First-principles data

single Pd adatom at a close-packed step on the W(110) surface
functional: transition-state theory on PBEsol with r2SCAN+rVV10's prefactor
remark: the same calculation in r2SCAN+rVV10 missed its lab check on barriers
jump rate per path parallel to the step at its foot, 25 °C: 2.3e+06 s⁻¹
jump rate per path parallel to the step at its foot, 100 °C: 3.5e+07 s⁻¹
jump rate per path parallel to the step at its foot, 250 °C: 8.1e+08 s⁻¹
jump rate per path parallel to the step at its foot, 400 °C: 4.6e+09 s⁻¹

single Mo adatom at a close-packed step on the Cu(100) surface
functional: transition-state theory on RPBE with r2SCAN+rVV10's prefactor
remark: the same calculation in r2SCAN+rVV10 missed its lab check on barriers; the adatom is metastable, as it's lower once it enters or rearranges the surface
jump rate per path parallel to the step at its foot, 25 °C: 4.1e+07 s⁻¹
jump rate per path parallel to the step at its foot, 100 °C: 3.7e+08 s⁻¹
jump rate per path parallel to the step at its foot, 250 °C: 4.6e+09 s⁻¹
jump rate per path parallel to the step at its foot, 400 °C: 1.9e+10 s⁻¹

Ru adatom on Ru(0001) at a B step with a triangular microfacet and W at every third edge site
functional: transition-state theory on RPBE with PBEsol's prefactor
remark: the same calculation in r2SCAN+rVV10 missed its lab check on barriers; the added element's arrangement is assumed
jump rate per path parallel to the step at its foot, 25 °C: 1.6 s⁻¹
jump rate per path parallel to the step at its foot, 100 °C: 420 s⁻¹
jump rate per path parallel to the step at its foot, 250 °C: 240000 s⁻¹
jump rate per path parallel to the step at its foot, 400 °C: 8.1e+06 s⁻¹

single Ir adatom at an Sn-substituted A-type step of Ir(111), with every second edge atom replaced by Sn
functional: transition-state theory on PBEsol with r2SCAN+rVV10's prefactor
remark: the same calculation in r2SCAN+rVV10 missed its lab check on barriers; the adatom is metastable, as it's lower once it enters or rearranges the surface; the added element's arrangement is assumed
jump rate per path parallel to the step at its foot, 25 °C: 1.3e-08 s⁻¹
jump rate per path parallel to the step at its foot, 100 °C: 0.00017 s⁻¹
jump rate per path parallel to the step at its foot, 250 °C: 8.6 s⁻¹
jump rate per path parallel to the step at its foot, 400 °C: 3400 s⁻¹

lone Mo adatom on stepped Pt(111) at the B step (triangular microfacet)
functional: transition-state theory on PBEsol
remark: the same calculation in r2SCAN+rVV10 missed its lab check on barriers; the adatom is metastable, as it's lower once it enters or rearranges the surface
jump rate per path parallel to the step at its foot, 25 °C: 3.6 s⁻¹
jump rate per path parallel to the step at its foot, 100 °C: 880 s⁻¹
jump rate per path parallel to the step at its foot, 250 °C: 460000 s⁻¹
jump rate per path parallel to the step at its foot, 400 °C: 1.5e+07 s⁻¹

single Rh adatom at an Ti-substituted A-type step of Rh(111), with every second edge atom replaced by Ti
functional: transition-state theory on PBEsol
remark: the same calculation in r2SCAN+rVV10 missed its lab check on barriers; the added element's arrangement is assumed
jump rate per path parallel to the step at its foot, 25 °C: 0.015 s⁻¹
jump rate per path parallel to the step at its foot, 100 °C: 12 s⁻¹
jump rate per path parallel to the step at its foot, 250 °C: 24000 s⁻¹
jump rate per path parallel to the step at its foot, 400 °C: 1.6e+06 s⁻¹

lone Al adatom on stepped Co(0001) at the B step (triangular microfacet)
functional: transition-state theory on RPBE
remark: the same calculation in r2SCAN+rVV10 missed its lab check on barriers
jump rate per path parallel to the step at its foot, 25 °C: 1.7e+09 s⁻¹
jump rate per path parallel to the step at its foot, 100 °C: 7.7e+09 s⁻¹
jump rate per path parallel to the step at its foot, 250 °C: 4.4e+10 s⁻¹
jump rate per path parallel to the step at its foot, 400 °C: 1.1e+11 s⁻¹

single Ru adatom at an A step (with a square microfacet) of Ag(111)
functional: transition-state theory on r2SCAN+rVV10
remark: this method missed its lab check on barriers; the adatom is metastable, as it's lower once it enters or rearranges the surface
jump rate per path parallel to the step at its foot, 25 °C: 400000 s⁻¹
jump rate per path parallel to the step at its foot, 100 °C: 9.8e+06 s⁻¹
jump rate per path parallel to the step at its foot, 250 °C: 3.8e+08 s⁻¹
jump rate per path parallel to the step at its foot, 400 °C: 2.9e+09 s⁻¹

single Al adatom at a close-packed step on the Mo(110) surface
functional: transition-state theory on r2SCAN+rVV10
remark: this method missed its lab check on barriers; the slab's magnetism may be an artefact
jump rate per path parallel to the step at its foot, 25 °C: 14000 s⁻¹
jump rate per path parallel to the step at its foot, 100 °C: 730000 s⁻¹
jump rate per path parallel to the step at its foot, 250 °C: 6.4e+07 s⁻¹
jump rate per path parallel to the step at its foot, 400 °C: 7.8e+08 s⁻¹

single Ru adatom at an A step (with a square microfacet) of Ni(111)
functional: transition-state theory on RPBE
remark: the same calculation in r2SCAN+rVV10 missed its lab check on barriers
jump rate per path parallel to the step at its foot, 25 °C: 84000 s⁻¹
jump rate per path parallel to the step at its foot, 100 °C: 2.9e+06 s⁻¹
jump rate per path parallel to the step at its foot, 250 °C: 1.6e+08 s⁻¹
jump rate per path parallel to the step at its foot, 400 °C: 1.5e+09 s⁻¹

single Rh adatom at a close-packed step on the Ta(110) surface
functional: transition-state theory on r2SCAN+rVV10 with PBEsol's prefactor
remark: this method missed its lab check on barriers; the slab's magnetism may be an artefact
jump rate per path parallel to the step at its foot, 25 °C: 840 s⁻¹
jump rate per path parallel to the step at its foot, 100 °C: 65000 s⁻¹
jump rate per path parallel to the step at its foot, 250 °C: 9.2e+06 s⁻¹
jump rate per path parallel to the step at its foot, 400 °C: 1.4e+08 s⁻¹

single Au adatom at an A-type step on Au(111)
functional: transition-state theory on PBEsol with r2SCAN+rVV10's prefactor
remark: the same calculation in r2SCAN+rVV10 missed its lab check on barriers
jump rate per path parallel to the step at its foot, 25 °C: 3000 s⁻¹
jump rate per path parallel to the step at its foot, 100 °C: 190000 s⁻¹
jump rate per path parallel to the step at its foot, 250 °C: 2.1e+07 s⁻¹
jump rate per path parallel to the step at its foot, 400 °C: 2.9e+08 s⁻¹